First-principles data

Si(111), with one H on each top Si atom, etch step (*Si)GeI3 + HF(g) → *SiH + GeI3F(g) (HF breaking the last Ge-Si back bond), 1.15 nm² cell | HSE06-D3(BJ)//r2SCAN+rVV10 with a CCSD(T) cluster correction (remark: not checked against measurements) | adsorption energy E_ads prior to reaction, with negative values for exothermic adsorption: -0.19 eV | reaction energy from the separated reactants to the separated products: 0.60 eV | ΔE from separated reactants to adsorbed products, prior to desorption: 0.10 eV | product desorption energy: 0.50 eV
stepped 4H-SiC(0001̄) surface with bilayer steps, H-terminated except at the reaction site, reaction SiCl4(g) → SiCl3* + Cl* (dissociative adsorption; SiCl3 goes to the C atom and Cl to the Si atom) at an atom of a step's edge and a top atom bonded to it (bare Si and bare C), surface supercell of 2.62 nm² | r2SCAN+rVV10 (remark: not checked against measurements) | E_ads of the unreacted molecule (negative = bound): -0.41 eV | reaction energy ΔE, separated reactants → product: -3.34 eV
α-cristobalite SiO2(101) with 4.9 single silanols per nm², etch step (*O)3Si(NH2) + HF(g) → (*O)2SiF(NH2) + *OH (HF breaking the Si-O back bond), 1.63 nm² cell | r2SCAN+rVV10 (remark: not checked against measurements) | adsorption energy ΔE_ads of the unreacted species (more negative = more strongly bound): -0.87 eV | ΔE (separated reactants → product): 0.16 eV | energy of reaction from isolated reactants to product at the most favorable site sampled: -0.45 eV
(0001) face of beta-Si₃N₄ carrying 6.0 NH₂ and 6.0 NH groups per square nanometer, etch step (*N)2(*NH)Ge(NH2) + HF(g) → (*N)2(*NH)GeF + NH3(g) (HF replacing NH2; Ge in place of the reacting Si atom), in-plane cell area of 1.50 nm² | rev-vdW-DF2//r2SCAN+rVV10 (remark: not checked against measurements) | adsorption energy ΔE_ads of the unreacted species (more negative = more strongly bound): -0.75 eV | reaction energy from separated reactants to separated products: -0.59 eV | reaction energy before product desorption (relative to isolated reactants): -0.89 eV | desorption energy of the gas-phase product: 0.30 eV
Ge(100)-(2×1) with each dimer carrying OH on one atom and H on the other, OH always on the same side of the row, reaction O-H* + BCl3 → O-BCl2* + HCl (first ligand exchange), surface supercell of 1.28 nm² | ωB97M-V//r2SCAN+rVV10 with a CCSD(T) cluster correction (remark: not checked against measurements) | E_ads of the unreacted molecule (negative = bound): -1.49 eV | reaction energy from separated reactants to separated products: -0.88 eV | energy of the adsorbed products relative to the separated reactants, before desorption: -1.16 eV | desorption energy of the gaseous product: 0.27 eV
Si₀.₅Ge₀.₅(100)-(2×1) with one F per dimer atom, etch step F2(g) → F (on a further Si) + F (on its neighbour Si and a further Ge), with the surface's Si-Ge parted (the first reaction of F2 near the Si-Ge dimer bond of (*Ge)(*GeF)(*Si)SiF), site with one Si atom initially bonded to one F (1.59 Å), one Si (2.36 Å) and two Ge (2.39, 2.47 Å), 1.22 nm² surface cell | r2SCAN+rVV10 (remark: not checked against measurements; one random arrangement of the alloy) | adsorption energy E_ads prior to reaction, with negative values for exothermic adsorption: -0.25 eV | ΔE_rxn (separated reactants → product): -5.66 eV